Calculations on an O atom (bonded to 2 Ga and 2 Zn; 3.38 Å from the defect) at an O vacancy (charge +2; the missing O was bonded to 1 In, 1 Ga and 1 Zn; nearest metals Zn at 1.7 Å, In at 2.1 Å, Ga at 2.9 Å, Zn at 3.2 Å and Zn at 3.5 Å) in amorphous InGaZnO4 (cooled at 270 K/ps) with LAK on r²SCAN geometries (remark: such values missed their lab check; a learned potential made the glass; includes a lasting rearrangement of the glass) yield a ¹⁷O quadrupolar coupling constant C_Q of -3.44 MHz.